DFT results

HISS gives an Al dangling bond (backed by three N) with added OH near the interface of Si3N4 on the polar faces of Al0.25Ga0.75N (in Al₀.₂₅Ga₀.₇₅N, 0.7 Å from the metal-polar Al₀.₂₅Ga₀.₇₅N(0001)/Si₃N₄ interface (no. 1)) (remark: one site in one model; the site was built around H, so may be tight; a lower structure may be missing; its depth differs with its charge; not checked against measurements) a free-radical OH binding energy (positive for binding), total charge 0 unchanged of 5.59 eV, a binding energy (positive if bound) relative to a free OH radical, Fermi level at the VBM of Al₀.₂₅Ga₀.₇₅N of 1.89 eV, an OH binding energy vs. the free radical, positive when bound, EF at Al₀.₂₅Ga₀.₇₅N mid-gap of 4.20 eV and an OH removal energy to a free OH radical with EF at the Al₀.₂₅Ga₀.₇₅N conduction-band minimum of 5.59 eV.